Simulation summary

## AlN in the zinc blende structure with zinc occupying 8.33% of the cation sites and oxygen 8.33% of the anion sites, σ = 0, single SQS configuration, Al44Zn4N44O4
HSE06 on r2SCAN+rVV10 geometries results
remark: not checked against measurements
energy referenced to the wurtzite polymorph: 40.7 meV per formula unit

## Al0.75Sc0.25N in the zinc blende structure with magnesium occupying 4.17% of the cation sites and oxygen 4.17% of the anion sites, σ = 0, single SQS configuration, Al34Sc12Mg2N46O2
r2SCAN+rVV10 results
remark: not checked against measurements
energy referenced to the wurtzite polymorph: 105.1 meV per formula unit